formula	system	method	bond length Al-C (the shortest at the defect, 96-site cell, one k-point) [Å]
4H-silicon carbide	C-site Al, 4H polytype, charge +4, Cs symmetry	PBEsol at r²SCAN's lattice	2.002